{"formula": "zinc-blende GaAs", "sg": "F-43m", "case": "vacancy of As next to a vacancy of Ga, charge -1, spin 1/2, about Cs symmetry, nucleus: As with 4 Ga at 2.45 to 2.46 Å, 6.22 Å from the atom with the most spin", "xc": "PBEsol on HSE06 geometries", "remark": "this charge is never the stable one; the isotropic part lacks core polarization; in a test radical the isotropic part was over 25% off the all-electron value", "A_iso(⁷⁵As) [MHz]": 35.5, "⁷⁵As dipolar hyperfine coupling A_dip (A∥ = A_iso + 2A_dip) [MHz]": 5.05}